Computed values

Q: What does PBEsol give for AlNbO4 [F-43m]?
A: The electron effective mass is 2.30 m_e.